Calculated properties

We ran r2SCAN+rVV10 on one H2O molecule in regular-density glassy SiO<sub>2</sub> (structure created by bond switching) (remark: not checked against measurements; the glass is a bond-switching model; in some cells a lower path may be missing) and found that its barrier to permeation (highest point of the easiest path through the glass, relative to the free gas, median over 5 cells) is 0.08 eV, its barrier to permeation with zero-point energy (highest point of the easiest path through the glass, relative to the free gas, median over 5 cells) is 0.19 eV, its barrier to diffusion (highest point of the easiest path through the glass, relative to the lowest site, median over 5 cells) is 0.70 eV and its barrier to diffusion with zero-point energy (highest point of the easiest path through the glass, relative to the lowest site, median over 5 cells) is 0.70 eV.